Simulation summary

Task: estimate the r2SCAN result for tetragonal Au₂PbF₈ (space group No. 97).
Answer: E(VB) − E(VB−1) 0.17 eV